With r²SCAN+rVV10, we obtain for the reaction Si-O + H2 → Si-H + H-O of one molecule with one Si-O bond in a-SiO₂ (normal density, bond-switching model) (one representative site, d(Si–O) = 1.62 Å, ∠Si–O–Si = 127°, attacked Si bound to 4 O, leaving O to 2 Si) (remark: barely checked against measurements; the glass is a bond-switching model; probably about 0.2 eV too low, to judge by coupled cluster on molecules) a transition-state energy (relative to the free gas and the empty glass) of 2.66 eV and an activation barrier (from the molecule's lowest state beside the bond) of 2.68 eV.
Calculations on the reaction Si-O + H2 → Si-H + H-O of one molecule with one Si-O bond in amorphous MgSiO₃ network (at one 1.56 Å bond between the attacked Si (bonded to 4 O) and the leaving O (bonded to 1 Si and 1 Mg, bond angle 144°), selected for its low transition state) with r²SCAN+rVV10 (remark: barely checked against measurements; a learned potential made the glass; probably about 0.2 eV too low, to judge by coupled cluster on molecules; the search is unsure in glasses with a metal; the attacked bond doesn't fully break) yield a transition-state energy (relative to the free gas and the empty glass) of 1.65 eV.
Calculations on the reaction Si-C + CH3OH → Si-OCH3 + H-C of one molecule with one Si-C bond in a-SiBCN (8 at.% H, Si₂₈B₂₄N₅₄C₈H₁₀ supercell) (for one 1.93 Å Si–C bond selected for low transition-state energy, attacked Si coordinated by 3 N and 1 C, leaving C by 2 B and 2 Si, at 95°, 112° and 129° to the breaking bond) with r²SCAN+rVV10 (remark: barely checked against measurements; the glass is a bond-switching model; this glass's gap and easiest reactions may be those of defects; probably about 0.2 eV too low, to judge by coupled cluster on molecules) yield a transition-state energy (relative to the free gas and the empty glass) of 0.84 eV and an activation barrier (from the molecule's lowest state beside the bond) of 1.20 eV.
Calculations on the etch step (*N)3SiF + Cl(g) → (*N)2SiClF + *N• (Cl• breaking the Si-N back bond, from the Si side) on F/NH-terminated a-Si₃N₄ (4.3 F/nm², 4.3 NH/nm²) (reacting Si (initial bonds F 1.58, N 1.73, N 1.77, N 1.80 Å, 1.80 Å bond broken), 1.16 nm² cell area) with r²SCAN+rVV10 (remark: this method missed its lab check on barriers; a barrierless path may exist; a lower path may exist; for an etchant aimed at that atom, though a free one may go elsewhere; its edge-sharing tetrahedra may be unusually reactive; one patch of a glass that a learned potential made; one site of one small amorphous model; semilocal DFT tends to lower or remove radicals' barriers; the surface is metastable, as it has a lower form; without the halogen atom's spin-orbit coupling) yield a transition-state energy (relative to the separated reactants) of -0.07 eV.
With HSE06-D3(BJ)//r²SCAN+rVV10 with a ωB97M-V cluster correction, we obtain for the etch step I(g) → I (on its neighbour Si), with the surface's Si-Si (the named bond) parted, and Si-H formed (the first reaction of I• near the Si-Si dimer bond of (*Si)2(*SiH)SiI) on Si(100)-(2×1) surface with every surface dimer terminated by one H per atom (surface area of 1.18 nm² per cell) (remark: r2SCAN+rVV10 missed its lab check on barriers; a barrierless path may exist; another bond may react more easily; semilocal DFT tends to lower or remove radicals' barriers; the etchant has already bound at the start; the saddle may be that of another motion; without the halogen atom's spin-orbit coupling) a transition-state energy (relative to the separated reactants) of -0.31 eV.
With r²SCAN on r²SCAN+rVV10 geometries, we obtain for the reaction P=O + H2 → P(H)-OH of one molecule with one P=O bond in borophosphosilicate glass with three B and two P to 14 Si (modelled as Si28B6P4O75) (lowest found in a search over such bonds) (remark: barely checked against measurements; the glass is a bond-switching model; probably about 0.2 eV too low, to judge by coupled cluster on molecules) a transition-state energy (relative to the free gas and the empty glass) of 1.54 eV.
Calculations on the reaction Ge-S + HBr → Ge-Br + H-S of one molecule with one Ge-S bond in amorphous GeS₂ network (one representative site, d(Ge–S) = 2.27 Å, ∠Ge–S–Ge = 82°, attacked Ge bound to 4 S, leaving S to 2 Ge) with PBE0-D3(BJ) on r²SCAN+rVV10 geometries (remark: barely checked against measurements; a learned potential made the glass; probably about 0.2 eV too low, to judge by coupled cluster on molecules) yield a transition-state energy (relative to the free gas and the empty glass) of 0.75 eV and an activation barrier (from the molecule's lowest state beside the bond) of 1.17 eV.
With r²SCAN+rVV10, we obtain for the reaction Si-O + H2 → Si-H + H-O of one molecule with one Si-O bond in amorphous Si₄O₅N₂ network (single reaction site chosen for low E_TS and low E_product, 1.65 Å bond, first shell of attacked Si: 2 O and 2 N, of leaving O: 2 Si, θ(Si–O–Si) = 91°) (remark: barely checked against measurements; a learned potential made the glass; other bonds change too; probably about 0.2 eV too low, to judge by coupled cluster on molecules) a transition-state energy (relative to the free gas and the empty glass) of 1.34 eV and an activation barrier (from the molecule's lowest state beside the bond) of 0.82 eV.